First-principles data

## amorphous 3:2:1 indium-gallium-zinc oxide, O atom (bonded to 1 In, 1 Ga and 1 Zn; 3.26 Å from the defect) at an O vacancy holding one H (charge +1; as H on metal; the missing O was bonded to 1 In, 1 Ga and 1 Zn; nearest metals Ga at 1.8 Å, Zn at 1.9 Å, In at 2.3 Å, Ga at 3.2 Å and Ga at 3.5 Å)
HSE06 on r²SCAN geometries results
remark: such values missed their lab check; a learned potential made the glass
quadrupole coupling C_Q of ¹⁷O: 4.05 MHz

## gallium phosphide (GaP), Os replacing Ga, total magnetic moment 0 μB for q = +1 and 1 μB for q = 0
HISS results
remark: such values missed their lab check
relaxation energy (charge +1, from the geometry of charge 0): 0.21 eV
Huang Rhys factor (charge +1, from the geometry of charge 0): 11
effective phonon energy (charge +1, along the +1/0 configuration coordinate): 19 meV
relaxation energy (charge 0, from the geometry of charge +1): 0.22 eV
Huang Rhys factor (charge 0, from the geometry of charge +1): 10
effective phonon energy (charge 0, along the +1/0 configuration coordinate): 19 meV

## clean α-Al2O3(0001), Si atom (bonded to 2 F, and to O of the surface) of intact adsorbed SiF2, surface concentration Γ = 0.73 nm⁻²
PBEsol ΔSCF on r²SCAN+rVV10 geometries results
remark: its lab check passed, but had no case like this; partly dissociated, with a bond stretched by over 18%; at best metastable, as a reacted form is lower
core-level Si 2p3/2 binding energy (from the vacuum level of the adsorbate-free surface, calibrated to one measured line): 107.37 eV

## diffusion of the Co vacancy along the coincidence interface of B20 CoSi(001) with Ru(0001), 5:15 lattice match, 11.6° rotation, strains of 2.5% and -1.4% in Ru
RPBE results
remark: the same calculation in r2SCAN missed its lab check; an idealized interface; not relaxed in its magnetic state; the interface was relaxed in a higher electronic state
migration barrier (along [100]): 2.27 eV
migration barrier (along [010]): 2.27 eV